Simulation summary

* ordered YScAl<sub>0.5</sub>In<sub>0.5</sub>N<sub>3</sub> (#10): PBEsol mean distance from In to its 6 nearest neighbours 2.274 Å, mean distance from Al to its 6 nearest neighbours 2.231 Å
* NaInSi2O6 (C2/c): PBE mean distance from In to its 6 nearest neighbours 2.182 Å
* AlIn2Ga3N6 (C2/m): PBE mean distance from In to its 6 nearest neighbours 2.283 Å, mean distance from Al to its 6 nearest neighbours 2.128 Å
* ordered Al<sub>0.5</sub>In<sub>0.5</sub>GaCuO<sub>4</sub> (#6): PBE mean distance from In to its 6 nearest neighbours 2.242 Å, mean distance from Al to its 6 nearest neighbours 2.016 Å